First-principles data

Ge15O48RhSn8 [P1, #1] by r2SCAN meta-GGA (remark: the magnetic order is undecided) → magnetization M 0.01 μB/atom
La2MgNi2 [P4/mbm, #127] by r2SCAN meta-GGA → magnetization M 0.00 μB/atom
ordered MgSnAs1.5P0.5 [C2, #5] by r2SCAN+rVV10 → magnetization M 0.00 μB/atom
MnGe2I6 [P-31m] by r2SCAN+U+rVV10 → magnetization M 0.00 μB/atom
N12TaZr23 [Pmm2, #25] by r2SCAN meta-GGA → magnetization M 0.00 μB/atom
GaGe3Sr3 [Imm2, #44] by r2SCAN+rVV10 → magnetization M 0.00 μB/atom
Eu4LaO5 [I4/mmm, #139] by r2SCAN meta-GGA (remark: the magnetic order is undecided) → magnetization M 0.00 μB/atom
AsNiPd [P-62m, #189] by r2SCAN meta-GGA → magnetization M 0.00 μB/atom
SnTi2 [I4/mcm, #140] by DFT (PBEsol) → magnetization M 0.00 μB/atom
Al2Te3 [R-3m] by r2SCAN+D4 → magnetization M 0.00 μB/atom
AgGaMgTe3 [Cm, #8] by r2SCAN meta-GGA → magnetization M 0.00 μB/atom
Fe2Sn13 [P-1, #2] by r2SCAN meta-GGA → magnetization M 0.00 μB/atom
In7O32OsV8 [C2/m, #12] by HSE06 hybrid DFT (remark: the magnetic order is undecided) → magnetization M 0.02 μB/atom
I6Na2Zr [R-3, #148] by r2SCAN+rVV10 → magnetization M 0.00 μB/atom
Sn4TeS3 [Pmn21] by r2SCAN+rVV10 → magnetization M 0.00 μB/atom
As8In7IrS32 [I-4, #82] by r2SCAN+rVV10 (remark: the magnetic order is undecided) → magnetization M 0.04 μB/atom
GeNTh [P21/m, #11] by r2SCAN meta-GGA → magnetization M 0.00 μB/atom
Nb2PdTa [Cmmm, #65] by r2SCAN meta-GGA → magnetization M 0.00 μB/atom
MoNb3 [Fm-3m, #225] by r2SCAN meta-GGA → magnetization M 0.00 μB/atom
CTi3 [Immm, #71] by r2SCAN meta-GGA → magnetization M 0.00 μB/atom
alpha-AlLiO6Si2 by r2SCAN meta-GGA → magnetization M 0.00 μB/atom
AgCaFSe [P4/nmm, #129] by r2SCAN+rVV10 → magnetization M 0.00 μB/atom
DyO6SbTi [P312, #149] by r2SCAN meta-GGA (remark: 4f moments left out) → magnetization M 0.00 μB/atom
ordered GeSe0.5S0.5 [P21/m, #11] by r2SCAN+rVV10 → magnetization M 0.00 μB/atom